Computed values

Calculations on interstitial Cu at the Σ5 (001) twist grain boundary in diamond-cubic Si (charge 0, one solute atom per 1.48 nm²) with r2SCAN meta-GGA (remark: not checked against measurements) yield a segregation energy from an interstitial site in bulk Si (negative if bound) (most stable site) of -0.57 eV.